With PBEsol, we obtain for PdLi<sub>2</sub>H<sub>4</sub> in I4/mmm (+1.5% biaxial strain parallel to (001)) a volume of 9 Å³/atom.
Calculations on V<sub>2</sub>TiNbO<sub>8</sub> in Pm with MACE-MPA-0 (machine-learned potential) yield a lowest optical phonon at the zone centre (negative if imaginary) of -85.07 cm⁻¹.
With r2SCAN, we obtain for WTaAs<sub>2</sub> in Pmm2 (-1.2% biaxial strain parallel to (100)) a lattice constant a of 3.412 Å, a lattice constant b of 3.348 Å, a lattice constant c of 5.780 Å, a density of 12.94 g/cm³, a mean distance to the nearest neighbour of 2.561 Å and a shortest distance from W to its first shell of neighbours of 2.554 Å.
Calculations on IrTi<sub>3</sub>Si<sub>4</sub> in Pm (+1.6% biaxial strain parallel to (001)) with PET-OMat-S (machine-learned potential) yield a volume of 15 Å³/atom.
With PBE, we obtain for ordered ZnS<sub>0.5</sub>Te<sub>0.5</sub> in P3m1 (under 1.5 GPa) a volume of 24 Å³/atom.
Calculations on HfGeSi<sub>4</sub>N<sub>8</sub> in Pm with PBEsol yield a transverse speed of sound in a polycrystal of 2.862 km/s and an elastic Debye temperature of 425.0 K.
With SevenNet-0 (machine-learned potential), we obtain for CsOs2O6 in Fd-3m (+2% uniaxial strain along [001]) an energy relative to the unstrained cell of 2.463 meV/atom and a uniaxial stress, positive in tension of 2.625 GPa.
Calculations on zirconium ditelluride in P6<sub>3</sub>/mmc with PBE+D3(BJ) yield a volume of 29 Å³/atom.
With vdW-DF-cx, we obtain for ScGe2GaTe5 in P3m1 a density of states within about 0.2 eV of the Fermi level of 0.347 states/eV per atom.
With PBEsol+U, we obtain for Ti<sub>2</sub>MgSrO<sub>6</sub> in I4mm a computed smallest direct gap of 2.933 eV.
Calculations on a free-standing 2D crystal of zirconium diselenide (-1.2% uniaxial strain along the shortest lattice vector) with MACE-MPA-0 (machine-learned potential) (remark: without LO-TO splitting) yield a highest zone-center phonon frequency of 238 cm-1.
With vdW-DF2, we obtain for calcium lanthanum sulfide in I-42d (+2% biaxial strain parallel to (001)) a mean electron effective mass of 0.66 m_e.
With rSCAN, we obtain for Li7VAs4 in C2/c (remark: doubtful: it includes the strain energy of another functional's geometry) a formation energy of -0.8 eV/atom.
Calculations on HfMoN2 in P4/mmm (on the lattice of HfZrN2) with MS2 yield a density of states within about 0.2 eV of the Fermi level of 0.721 states/eV per atom and a mean Fermi velocity of 4.267 10⁵ m/s.
With PET-OMat-S (machine-learned potential), we obtain for ordered In<sub>0.25</sub>Ga<sub>0.75</sub>Sb in Amm2 a formation energy of -0.1 eV/atom.
Calculations on In4Te5O in Cm with r2SCAN yield a computed smallest direct gap of 1.057 eV.